DFT results

r2SCAN predicts that HoPt (Pnma) has a formation energy of -1.42 eV/atom. When it is measured, the formation enthalpy is -243.5 kJ/mol (298 K, high temperature calorimetry). r2SCAN predicts that HfSiTe (P4/nmm) has a width of the hyperbolic range of photon energy of 0.14 eV, a chroma C* of 4, a lightness L* of 69, a redness a* of -1, a yellowness b* of -4 and a least plasma energy over polarisations of 1.44 eV. r2SCAN predicts that the chromium carbide Cr2C (P-31m) has a plasmonic quality −ε1/ε2 at 633 nm of 0.00, a reflectance at 633 nm of 58 %, a mean ε2 of the transitions between bands from 800 to 2500 nm of 37.5, a mean absorption of a small sphere in water from 700 to 1350 nm of 3.1 μm² per μm³ and a mean absorption of a small sphere in water from 400 to 700 nm of 10.9 μm² per μm³. r2SCAN+U gives the sodium iron oxide Na6FeO4 (Cmc2_1) a volume of 13.2 Å³/atom.